First-principles data

- Rb2ZrSe3 (No. 63): HSE calculated band gap 2.1 eV
- TiTa3Nb6 (No. 11): r²SCAN nearest neighbours (Nb–Nb) 2.80 Å, nearest neighbours (Ta–Nb) 2.81 Å, nearest neighbours (Ti–Nb) 2.83 Å
- NbNi2Te2Se (No. 11): r²SCAN+rVV10 permittivity at 633 nm (ε1) 8.3, permittivity at 633 nm (ε2) 15
- ScCoNiP2 (No. 119): r²SCAN largest spin moment within a sphere 0.95 μB
- C22H20N2O18U2 (No. 2): r²SCAN+rVV10 electron effective mass 21.00 m_e
- C6H8AgBrN2 (No. 14): r²SCAN+rVV10 mean Bader basin volume (Ag) 21.7 Å³, mean Bader basin volume (C) 9.8 Å³, mean Bader basin volume (N) 13.7 Å³, mean Bader basin volume (H) 5.6 Å³, mean Bader basin volume (Br) 37.6 Å³
- AgInSnSe4 (I-4): r²SCAN+rVV10 shear modulus 15.3 GPa, Young's modulus 39.8 GPa, Poisson ratio 0.30, density 5.61 g/cm³, hydrostatic bulk modulus 32.8 GPa, universal anisotropy index 1.2
- Sb3As (No. 25): r²SCAN+rVV10 field gradient Vzz (As) 3.88 ×10²¹ V/m², field gradient's asymmetry (As) 0.44, quadrupole coupling size (As) 29.2 MHz, highest NQR line (As) 15.1 MHz
- Fe6PdPt (No. 65): r²SCAN formation energy -0.1 eV/atom
- In3Ga7Sn2 (P2/m): r²SCAN reflectance (450 nm) 83 %, reflectance (550 nm) 83 %, reflectance (633 nm) 83 %, reflectance (650 nm) 83 %
- Cs2KTl3Br6 (No. 12): r²SCAN+rVV10 shifted to the HSE06 gap refractive index at long wavelengths 1.91, electronic permittivity 3.64, refractive index at 589 nm 1.97, birefringence at long wavelengths 0.044, birefringence at 589 nm 0.051, Abbe number 21
- ScPd3Ga2 (No. 194): r²SCAN permittivity at 633 nm (ε1) -2.7, permittivity at 633 nm (ε2) 7.9